Calculated properties

When the band of the symmetric C-H stretch of CH3 bonded to C (one mode per cell) at the reacting site after the step O-H* + Si(nPr)(OMe)3 → O-Si(nPr)(OMe)2* + MeOH on amorphous SiO₂ slab bearing 4.1 OH per square nanometer of surface (cell area 1.5 nm²) is calculated with GGA-PBEsol (remark: such values missed their lab check in r2SCAN+rVV10; one small patch, and a learned potential made the glass; the product may have lower forms), the harmonic wavenumber is 2947 cm-1.
We ran RPBE at r²SCAN's lattice on a carbon–carbon defect pair (C_Si–C_Si) in beta-Si₃N₄ (charge -4, C1 but nearly Cs symmetry, local vibrational mode: the highest of 5 found about its light atoms, an asymmetric N-C-C stretch) (remark: the structure may be metastable in r2SCAN; further local modes may be missing) and found that its harmonic wavenumber is 2173 cm-1.
We ran rev-vdW-DF2 on the band of the bend of OH bonded to two Al (the 3rd highest in wavenumber of 4 such; 2 modes per cell) at the reacting site before the step O-H* + SiMe3Cl → O-SiMe3* + HCl on hydroxylated α-Al₂O₃(0001) (15.3 bridging OH/nm²) (cell area 1.4 nm²) (remark: such values missed their lab check in r2SCAN+rVV10; less sure, as it couples to atoms that were held) and found that its harmonic wavenumber (intensity-weighted mean) is 791 cm-1.
When the band of the umbrella of CH3 bonded to N (3 modes per cell) at the reacting site after the step O-H* + Hf(NEtMe)4 → O-Hf(NEtMe)3* + HNEtMe on Si(100)-(2×1) with 0.5 ML OH and 0.5 ML H (one of each on every dimer, OH all on one side of the row) (cell area 1.2 nm²) is calculated with rev-vdW-DF2 (remark: the product may have lower forms), the harmonic wavenumber (intensity-weighted mean) is 1401 cm-1.
When gaseous Rh(OH)⁻ (doublet, anion of: hydroxorhodium) is calculated with ωB97X-D3(BJ) (remark: a ground state's spin is unsure), the harmonic wavenumber (mode 1 of 3 in ascending order) is 446 cm-1, the harmonic wavenumber (mode 2 of 3 in ascending order) is 729 cm-1 and the harmonic wavenumber (mode 3 of 3 in ascending order) is 3841 cm-1.
We ran RPBE at r²SCAN's lattice on an aluminum–silicon defect pair (Al_Hf–Si_Hf) in monoclinic HfO₂ [P2₁/c, No. 14] (charge -1, C1 symmetry, local vibrational mode: the 2nd highest of 3) (remark: its lab check passed, but had no case like this) and found that its harmonic wavenumber is 849 cm-1.
We ran HSE06 hybrid DFT on P on S's site next to interstitial H in 2H-MoS2 [P63/mmc] (2H polytype, at the measured lattice, charge 0, C3v symmetry, local vibrational mode: the 2nd highest of 2, a bend or wag of H across its bond to P, 2-fold degenerate) and found that its harmonic wavenumber is 620 cm-1.
We ran r2SCAN meta-GGA on a fluorine interstitial in 4H-SiC [P6₃mc, No. 186] (4H polytype, charge -1, C3v symmetry, local vibrational mode: the highest of 2 found about its light atoms, mostly of atoms other than the defect's F) (remark: further local modes may be missing; may lie within the host's longitudinal optical band) and found that its harmonic wavenumber is 976 cm-1.
We ran rev-vdW-DF2 on the band of the bend of GeH bonded to three Ge (4 modes per cell) at the reacting site after the step SiH4(g) → SiH3* + H* (at two bonded surface atoms (bare Ge and bare Ge)) on otherwise H-passivated (110) surface of Ge (cell area 1.4 nm²) (remark: the product may have lower forms) and found that its harmonic wavenumber (intensity-weighted mean) is 543 cm-1.
When gaseous ZrCl2 (name: zirconium dichloride) is calculated with ωB97X-D3(BJ), the harmonic wavenumber (mode 1 of 3 in ascending order) is 50 cm-1, the harmonic wavenumber (mode 2 of 3 in ascending order) is 362 cm-1 and the harmonic wavenumber (mode 3 of 3 in ascending order) is 413 cm-1.
We ran ωB97X-D3(BJ) on gaseous Si(O)H2⁺ (doublet, cation of: dihydridooxosilicon) (remark: the ion is at best metastable) and found that its harmonic wavenumber (mode 1 of 6 in ascending order) is 518 cm-1, its harmonic wavenumber (mode 2 of 6 in ascending order) is 690 cm-1, its harmonic wavenumber (mode 3 of 6 in ascending order) is 849 cm-1, its harmonic wavenumber (mode 4 of 6 in ascending order) is 1004 cm-1, its harmonic wavenumber (mode 5 of 6 in ascending order) is 2302 cm-1 and its harmonic wavenumber (mode 6 of 6 in ascending order) is 2366 cm-1.
When the band of the bend of NH bonded to three Al (the 3rd highest in wavenumber of 4 such; one mode per cell) at the reacting site after the step N-H* + SiMe3(NMe2) → N-SiMe3* + HNMe2 on AlN(101̄0) surface with each top-layer Al capped by one NH₂ and each top-layer N by one H (cell area 0.9 nm²) is calculated with rev-vdW-DF2 (remark: the product may have lower forms), the harmonic wavenumber is 920 cm-1.